Simulation summary

According to DFT (PBEsol), Al substituting for Si (next to 3 Fe and 6 Ti) in TiFeSi (space group P-62m) (1 in 9) has a cell length a of 6.399 Å, a unit cell dimension c of 3.222 Å, an average distance from the dopant site to its 9 nearest neighbors of 2.542 Å and a volumetric strain based on volume per atom of 0.610 %.
At the HSE06 hybrid DFT level, monoclinic Cs2F7Pa (space group C2/c, monoclinic) shows a computed band-gap energy of 6.51 eV.